Task: estimate the r²SCAN with semicore states result for an O atom (bonded to 2 In and 1 Ga at 1.88 to 2.24 Å) in amorphous In-Ga oxide (In:Ga = 2:1) (defect-free, quenched sample 6) (remark: such values missed their lab check; a learned potential made the glass).
Answer: C_Q (e²qQ/h) of ¹⁷O 4.42 MHz

Q: What does LAK on r²SCAN geometries give for an O atom (bonded to 3 In and 1 Ga; 2.69 Å from the defect) at an O vacancy holding two H (charge 0; as two H on metals; the missing O was bonded to 1 In and 2 Ga; nearest metals Ga at 2.0 Å, Ga at 2.2 Å, In at 2.3 Å, Ga at 2.8 Å and Ga at 3.5 Å) in amorphous indium gallium oxide with an atomic In:Ga ratio of 1:2 (remark: such values missed their lab check; a learned potential made the glass)?
A: The C_Q (e²qQ/h) of ¹⁷O is 2.04 MHz.

Q: What does HSE06 on r²SCAN geometries give for an O atom (bonded to 3 In; 2.46 Å from the defect) at an O vacancy (charge +2; the missing O was bonded to 3 In and 1 Ga; nearest metals In at 2.4 Å, In at 2.5 Å, In at 2.5 Å, Ga at 2.5 Å and Ga at 3.2 Å) in amorphous InGaZnO_x (In/Ga/Zn molar ratio 1/4/1) (remark: such values missed their lab check; a learned potential made the glass; includes a lasting rearrangement of the glass)?
A: The C_Q (e²qQ/h) of ¹⁷O is 5.66 MHz.

Task: estimate the LAK on r²SCAN geometries result for an O atom (bonded to 3 Ga; 2.68 Å from the defect) at interstitial H (charge -1; as H on metal; nearest metals Ga at 1.7 Å, Ga at 1.9 Å, Ga at 2.8 Å, Ga at 3.2 Å and Ga at 3.3 Å) in amorphous Ga2O3 (remark: such values missed their lab check; a learned potential made the glass; usually not the lowest form at this charge).
Answer: C_Q (e²qQ/h) of ¹⁷O 4.41 MHz